collinsite (Ca₂Mg(PO₄)₂·2H₂O), O self-interstitial (Oᵢ)
functional: r2SCAN with HSE06 band edges
ZPL position for electron capture by a center of charge 0: 3.76 eV
relaxation energy for electron capture in charge state 0: 4.39 eV